Calculated properties

Cl6Tl2W (Fm-3m), neutral W-on-Tl antisite defect (W_{Tl}), 36-atom cell, from the pure elements | DFT-PBE | formation energy: 9.4 eV
TiZrPTe2, neutral Te-on-P antisite in a sheet, 35-atom cell | DFT-PBEsol | work function: 5.0 eV
AlCuNi(010) slab (Cm), 4.1 Å film | DFT (r2SCAN) (remark: doubtful: it includes the strain energy of another functional's geometry) | surface energy: 2.0 J/m2
zinc-blende CSi, C-site B (B_{C}), 1 in 16 | MACE-MPA-0+D3(BJ) (machine-learned potential) | substitution energy: 1.8 eV
Na2NbO6Ta (R3) | DFT-PBEsol | mean electron effective mass: 0.61 m_e
Bi3Sr4 (I-43d), neutral missing Sr atom (V_{Sr}), 28-atom cell | BLYP (remark: doubtful) | density of states within about 0.4 eV of the Fermi level: 0.747 states/eV per atom
Mo2W (Fmmm) | DFT-PBEsol | density of states within about 0.2 eV of the Fermi level: 0.569 states/eV per atom | mean Fermi velocity: 7.372 10⁵ m/s
BaEuO2 (P4/mmm) | hybrid DFT (HSE06) | largest spin moment on one atom: 6.831 μB
Cd2MgO6Zn3 (P3m1) | PBEsol+D3(BJ) | calculated widest gap near the Fermi level: 0.280 eV | calculated gap between filled and empty levels: 0.280 eV
BiSn(100) slab (I-4m2), 18.6 Å film | PET-OMAD-S (machine-learned potential) | surface energy: 0.3 J/m2
N2TaW(11-20) slab (P-6m2), 5.8 Å film | DFT-PBEsol | mean distance to the nearest neighbour: 2.080 Å | distance between the film's outermost nuclei: 4.194 Å | shortest distance between two atoms: 2.023 Å
MoTe4W (P-6m2), neutral Mo-on-W antisite defect (Mo_{W}), 24-atom cell | rev-vdW-DF2 | mean outward shift of the defect site's first shell of neighbours: -0.003 Å | largest shift of a host atom: 0.006 Å